formula; space group; method; remark; mixing enthalpy with respect to C2/m CsK4H5 and C2/m CsNa4H5 [meV atom⁻¹]
CsKNa3H5; Cm; PET-MAD-S 1.6 (machine-learned potential); doubtful: the cell and its end members may not have kept one structure; 18.08
NaK3CsH5; No. 8; PET-MAD-S 1.6 (machine-learned potential); doubtful: the cell and its end members may not have kept one structure; 15.68